Calculated properties

According to r2SCAN molecular dynamics, one impact of a neutral 5 eV F atom on a-SiO2 surface model carrying 1.4 free OH per square nanometre (target at 0 K, bombarded at normal incidence, line of incidence 0.34 Å from O (0.6 Å below the surface) and 1.46 Å from Si (1.2 Å below), depth zero at the highest host atom, negative on the vacuum side) (remark: one trajectory, not a mean; a learned potential made the glass) has a depth coordinate of the projectile at time 87.7 fs of -0.12 angstrom, a depth coordinate of the projectile at time 120.3 fs of -0.01 angstrom, a depth coordinate of the projectile at time 160.6 fs of 0.08 angstrom and a depth coordinate of the projectile at time 199.6 fs of -0.29 angstrom.
At the detailed balance with unit sticking on RPBE//rev-vdW-DF2 level, CF3C(O)CCOH_ads on rhodium (100) (remark: the same calculation in rev-vdW-DF2 missed its lab check on binding energies) shows a log10 of the desorption rate constant in s⁻¹ at 200 °C of -9.7, a log10 of the desorption rate constant in s⁻¹ at 300 °C of -4.5 and a log10 of the desorption rate constant in s⁻¹ at 400 °C of -0.9.
According to rev-vdW-DF2, RhCl2 adsorbed on Al/Rh-terminated RhAl(110) precovered with 6.9 Al(CH3) per nm² (1.01 nm² cell) (remark: an adsorbed state may be short-lived; only a state on top of the layer, and a chemisorbed one may have been missed) has a longest Rh-Cl bond length in the adsorbate of 2.26 angstrom.
According to HSE06 hybrid DFT, an yttrium–yttrium defect pair (Y_Al–Y_Al) in α-alumina (lowest-energy configuration for each charge state) (remark: not checked against measurements) has a trap level Et − Ev (0/−) of 7.88 eV, a shift per unit pressure of the (0/-1) defect level measured from the valence band edge, ET − EV of 21 meV/GPa and a shift per unit pressure of the (0/-1) trap depth measured from the conduction band edge, EC − ET of 30 meV/GPa.
At the DFT (PBEsol) level, the solute W on the (0001) surface of Ru (space group P63/mmc) (unreconstructed, with the A step (close-packed, with a square microfacet), on the vicinal (01-19) surface with terraces 10.5 Å wide on average, between A and B steps in turn, one W per 8.1 Å of step, with W as an adatom on the terrace, in an hcp hollow) shows a height relative to the unrelaxed terrace of 1.68 angstrom and a shortest W-Ru interatomic distance of 2.34 angstrom.
At the r2SCAN ΔSCF on r2SCAN+rVV10 geometries level, a W atom (in F5W; bonded to 5 F, and to O of the surface) of the adsorbed product of the step O-H* + WF6 → O-WF5* + HF on AlN(10-10) slab with each top Al terminated by a single OH and each top N by a single H (θ = 1.08 nm⁻²) (remark: its lab check passed, but had no case like this; the surface is metastable, as it has a lower form; its calibration, in a metal, may not carry over; the product may have lower forms; less sure, as electrons probably drifted into a level that the hole pulls down; functionals disagree widely; less sure for a transition metal in a compound) shows a W 4f7/2 core-level binding energy (CLBE, from the surface's pre-adsorption vacuum level, aligned to one measured peak) of 42.71 eV.
According to ωB97M-V/SMD//B3LYP-D4, H3O⁺-assisted hydrolysis of GaCl2(H2O)–NHGa(OH)2(H2O) (a cluster mimicking GaN) at the Ga–N bond in water (hydrolysis reaction, 3 additional explicit waters, etchant concentration 1 mol/L) (remark: this method missed its lab check; the metal has fewer neighbors than in many solids, so may react far more easily than its film; the metal may hold too few waters; ωB97M-V's barriers on metals are below measured ones; forms with a further bridge, which can be much lower, were left out) has a gas-phase electronic contribution to the activation free energy at 25 °C of 155.6 kJ/mol, a contribution of implicit solvation to the free energy of activation at 25 °C of -80.9 kJ/mol, a zero-point energy contribution to the Gibbs free energy of activation at 25 °C of -5.6 kJ/mol, a thermal enthalpy contribution to ΔG‡ at 25 °C of -1.7 kJ/mol and an entropic contribution (−TΔS‡) to the Gibbs free energy of activation at 25 °C of 3.7 kJ/mol.
At the r2SCAN + one-dimensional multiphonon theory with HSE06 coupling level, a carbon–magnesium defect pair (C_i–Mg_Si) in 4H-silicon carbide (at a cubic (k) Si lattice site, total spin moment 1 μB in the -1 charge state and 0 μB in the -2 charge state) (remark: from an extrapolated curve; other routes probably dominate; such values missed their lab check badly, and real capture can be far faster) shows a direct multiphonon hole capture cross-section at 300 K, charge state -2 of 7.5e-24 cm².
At the ωB97M-V//r2SCAN+rVV10 level, Sn(NMe2)4 adsorbed on bare monoclinic HfO2(001) (molecularly adsorbed at 0.95 per nm²) (remark: not checked against measurements; the clean slab may have lower forms) shows an E_ads (negative for stable adsorption) of -4.61 eV.
At the LAK on r2SCAN geometries level, a Zn atom (bonded to 3 O; 3.79 Å from the defect) at interstitial H (charge -1; as H on metal; nearest metals Ga at 1.6 Å, Zn at 2.1 Å, Zn at 2.8 Å, Ga at 2.9 Å and Zn at 3.5 Å) in a-GaZnO (Ga:Zn = 2:1) (remark: such values missed their lab check; a learned potential made the glass; usually not the lowest form at this charge; includes a lasting rearrangement of the glass) shows a ⁶⁷Zn NMR quadrupolar coupling parameter C_Q of 60.0 MHz.
According to r2SCAN+rVV10//rev-vdW-DF2, the reaction Co(iPr-amd)* → Co(CH3CH(CH3)NC(CH2)NCH(CH3)CH3)* + H* on Co/Si-terminated CoSi2(110) (iPr-amd: N,N'-diisopropylacetamidinate) (remark: this method puts whole depositions too far uphill) has a reaction energy with each species adsorbed separately of 0.34 eV.
At the r2SCAN+rVV10 level, a bilayer of MoSiGeN4 (N-Ge-N-Mo-N-Si-N from the bottom) on MoSi2N4 in AbBcBbA BaAcAaB stacking (sites labeled bottom to top, uppercase for anions and lowercase for cations, strained to the same lattice parameter) (remark: not checked against measurements) shows an interlayer distance between facing atomic planes of 2.841 angstrom, an electrostatic potential jump from the vacuum below to the vacuum above of 640.3 mV, an in-plane rigid-layer mode frequency of 23.8 cm^-1, a layer-breathing mode (LBM) frequency for rigid layers of 34.9 cm^-1 and a bottom-to-top interlayer electron transfer Δn of -1.37 ×10¹² cm⁻².
At the PBEsol on HSE06 geometries level, a gallium–aluminum defect pair (Ga_Sn–Al_Sn) in rutile tin dioxide (space group P42/mnm) (charge -1, spin 1/2, about Cs symmetry, nucleus: Sn with 6 O at 2.06 to 2.09 Å, 4.75 Å from the atom with the most spin) (remark: the isotropic part lacks core polarization) shows an isotropic ¹¹⁹Sn hyperfine coupling constant A_iso of 30.5 MHz and an anisotropic ¹¹⁹Sn hyperfine coupling constant b (A∥ = a + 2b) of 0.53 MHz.
At the B2GP-PLYP-D3(BJ)//ωB97X-D3(BJ) level, the gas-phase dissociative electron attachment e⁻ + WCl5(NHtBu) → WCl4(NHtBu) + Cl⁻ (remark: not checked against measurements) shows a thermodynamic energy threshold E_thr at 0 K of -1.31 eV.
At the r2SCAN meta-GGA level, carbon-site germanium (Ge_C) in tungsten carbide (WC) (space group P-6m2) (element-rich limits at μi = μi(pure element) or where a vacancy formation energy reaches zero, other compounds neglected) (remark: not checked against measurements) shows a dissolution energy of Ge from bulk Ge (W-rich) of 4.38 eV and a dissolution energy of Ge from bulk Ge (C-rich) of 4.84 eV.
At the transition-state theory on RPBE level, an isolated Rh adatom on Fe(100) (remark: the same calculation in r2SCAN+rVV10 missed its lab check on barriers; the prefactor is assumed, and may be tenfold off) shows a surface exchange rate per path for the adatom at 25 °C of 2.2e-06 s⁻¹, a surface exchange rate per path for the adatom at 100 °C of 0.0097 s⁻¹, a surface exchange rate per path for the adatom at 250 °C of 140 s⁻¹ and a surface exchange rate per path for the adatom at 400 °C of 28000 s⁻¹.